Simulation summary

monoclinic ZrO2, N–H defect pair (N_O–H_i), charge +1, spin 1/2, on the O site with 3 Zr at a mean 2.09 Å, about C1 symmetry, nucleus: Zr with 6 O at 2.05 to 2.23 Å and 1 N at 2.37 Å, 2.37 Å from the atom with the most spin by r²SCAN on HSE06 geometries (remark: this charge is never the stable one; the isotropic part is numerically unsure by about 3 MHz; the isotropic part lacks core polarization; in a test radical the isotropic part was over 25% off the all-electron value) => isotropic component of the ⁹¹Zr hyperfine tensor -4.27 MHz